Computed values

GeSeSnTe (R3m, #160)
functional: DFT-PBEsol
V/N: 26.4 Å³ per atom

HfS$_6$Se$_2$Sn$_3$ (P3m1, #156)
functional: DFT (r2SCAN)
remark: doubtful: it includes the strain energy of another functional's geometry
formation energy from the elements: -0.80 eV atom⁻¹